- RbKAgF6 in Cm: DFT-r2SCAN energy to give off F2 1.40 eV per molecule
- monoclinic CsKVF$_7$ in P2$_1$/m, #11: r2SCAN+U (remark: the crystal is unstable) energy to give off F2 2.06 eV per molecule
- CaBiF7 in P21: DFT-r2SCAN energy to give off F2 1.47 eV per molecule, mass that the first step gives off as F2 9.9 %
- tetragonal Li$_2$FeF$_6$ in P4$_2$/mnm, #136: r2SCAN+U energy to give off F2 0.66 eV per molecule, mass that the first step gives off as F2 10.3 %
- Pd(AsF6)2 in P-1: r2SCAN+rVV10 energy to give off F2 4.56 eV per molecule, mass that the first step gives off as F2 23.5 %